First-principles data

orthorhombic Li$_2$Si$_2$O$_5$ (lithium disilicate) (space group Pbcn); DFT (r2SCAN); electron effective mass for density of states calculations: 0.55 m_e; effective DOS N$_c$ (T = 300 K): 1e+19 cm^-3; energy difference between the first and second conduction bands: 0.44 eV; hole effective mass m$_h$*: 6.3 m_e; DOS effective mass m*$_{DOS}$ (holes): 10 m_e; N$_V$ (300 K): 8e+20 cm^-3
monoclinic Cd$_2$SbP$_2$I (space group C2/c); r2SCAN+rVV10; electron effective mass for density of states calculations: 0.67 m_e; effective DOS N$_c$ (T = 300 K): 1.4e+19 cm^-3; energy difference between the first and second conduction bands: 0.44 eV; hole effective mass m$_h$*: 0.95 m_e; DOS effective mass m*$_{DOS}$ (holes): 1.6 m_e; N$_V$ (300 K): 5.1e+19 cm^-3
monoclinic CdBa$_2$O$_2$I$_2$ (space group C2/m); r2SCAN+rVV10; electron effective mass for density of states calculations: 0.41 m_e; effective DOS N$_c$ (T = 300 K): 6.6e+18 cm^-3; energy difference between the first and second conduction bands: 1.22 eV; hole effective mass m$_h$*: 3.0 m_e; DOS effective mass m*$_{DOS}$ (holes): 9.1 m_e; N$_V$ (300 K): 6.8e+20 cm^-3
SrV(AsO4)2 (space group C2/m); r2SCAN+U; electron effective mass for density of states calculations: 6.7 m_e; effective DOS N$_c$ (T = 300 K): 4.3e+20 cm^-3; energy of the next same-spin conduction band above the lowest conduction band: 0.16 eV; hole effective mass m$_h$*: 8.1 m_e; DOS effective mass m*$_{DOS}$ (holes): 8.3 m_e; N$_V$ (300 K): 6e+20 cm^-3